An As atom occupying a Hf lattice site (AsHf) in m-hafnium(IV) oxide (total spin moment of 1 μB in the -2 charge state and 0 μB in the -3 charge state) was studied in r2SCAN meta-GGA (remark: one charge is never the lowest (negative U); the same atoms are lower as another defect; such barriers missed their lab check, and real ones can be far lower), where its classical thermal barrier for electron capture from the 1D configuration-coordinate model, starting charge state -2 equals 0.17 eV and its Marcus barrier for electron capture in charge state -2 equals 0.15 eV.